Simulation summary

orthorhombic Hf2N2Se (Immm); optB86b-vdW; calculated VBM–CBM gap: 1.9 eV
triclinic C12H18Cd2Cl4N6Se2 (P-1); HSE06+D3 (remark: doubtful); average electron effective mass: 2.99 mₑ
rhombohedral CsBrF6 (R-3m); PBEsol; calculated minimum direct band gap: 4.012 eV
orthorhombic Ti2Si (Cmcm); PBEsol; enthalpy of formation: -0.6 eV/atom
tetragonal FeNi9Zn2 (P4/mmm), -1% biaxial strain parallel to (001); GAM; total magnetic moment per atom: 0.6 μ_B/atom
monoclinic Ba2La2Cu2Se3S3 (Pm), +4.5% biaxial strain parallel to (001); PBEsol; average electron effective mass: 0.68 mₑ
tetragonal Pb3Sc2O6 (I4/mmm); DD-RSH-CAM; calculated VBM–CBM gap: 2.5 eV
Pt2Fe5Pd3 (P2/m); SevenNet-l3i5 (machine-learned potential); average volume per atom: 14 Å^3/atom
orthorhombic SrCo2Ga5 (Immm); r2SCAN; density of electronic states g(E) within roughly 0.2 eV on either side of the Fermi level: 0.553 states/eV per atom; Voigt–Reuss–Hill shear modulus: 42.86 GPa; aggregate Young's modulus Y (VRH): 104.9 GPa; Poisson's ratio (Voigt–Reuss–Hill average): 0.224; speed of sound (longitudinal, polycrystalline): 4.265 km s⁻¹; polycrystalline transverse sound velocity: 2.544 km s⁻¹
trigonal Zr7W6O30 (P3), same cell size and shape as Ti7W6O30; HSE06; density of electronic states g(E) within roughly 0.4 eV on either side of the Fermi level: 0.164 states/eV per atom
PdO2F2 (P-1), +2.4% biaxial strain in the (100) plane, other dimensions held; rev-vdW-DF2; average electron effective mass: 2.20 mₑ
tetragonal KHgPS4 (I-4); BEEF-vdW; calculated minimum direct band gap: 2.252 eV
tetragonal rutile SnO2, -2.25% biaxial strain parallel to (100); HSE06; average electron effective mass: 0.24 mₑ [expt.: unstrained SnO2 (P42/mnm): electron mass 0.3 m_e (density-of-states)]
Ir2Co2PtAl5 (C2/m); r2SCAN; density of electronic states g(E) within roughly 0.2 eV on either side of the Fermi level: 0.310 states/eV per atom
trigonal ordered InP0.5Sb0.5 (P3m1); PET-MAD-S 1.6 (machine-learned potential); Voigt–Reuss–Hill shear modulus: 23.71 GPa; aggregate Young's modulus Y (VRH): 61.70 GPa; elastic constant C11: 83.27 GPa; elastic constant C12: 36.35 GPa; elastic constant C13: 30.68 GPa; elastic constant C33: 104.6 GPa
rhombohedral Mn3Sn2Se2 (R-3m); WC; total magnetic moment per atom: 0.7 μ_B/atom
trigonal BaScO6I (P312), same cell size and shape as BaGdO6I; LC-ωPBE; calculated minimum direct band gap: 9.156 eV
monoclinic K2Li2HfS4 (C2/m), under +3.38% shear between [010] and [001]; PBEsol (remark: doubtful); average electron effective mass: 0.48 mₑ
monoclinic InGaNAs (Pm); PET-MAD-S 1.6 (machine-learned potential); Voigt–Reuss–Hill shear modulus: 39.64 GPa; aggregate Young's modulus Y (VRH): 103.5 GPa; Poisson's ratio (Voigt–Reuss–Hill average): 0.305; hardness (Vickers, empirical estimate): 5.986 GPa; speed of sound (longitudinal, polycrystalline): 4.839 km s⁻¹; polycrystalline transverse sound velocity: 2.563 km s⁻¹
HfCuGa2 (Cmcm); HSE12; calculated VBM–CBM gap: 0.0 eV
O (I4/mmm), at 4 GPa; LDA; density of electronic states g(E) within roughly 0.2 eV on either side of the Fermi level: 0.327 states/eV per atom; mean Fermi speed: 6.427 10⁵ m/s
orthorhombic Hf2Ti2Cd2AlGa (Pmm2); HSE12; density of electronic states g(E) within roughly 0.4 eV on either side of the Fermi level: 0.568 states/eV per atom
monoclinic CsRb3Cu2Sn2 (Pm), -0.5% biaxial strain parallel to (010); PBEsol; average volume per atom: 38 Å^3/atom
monoclinic Bi3Sb2Te2 (C2/m); PET-OMAD-S (machine-learned potential); enthalpy of formation: 0.0 eV/atom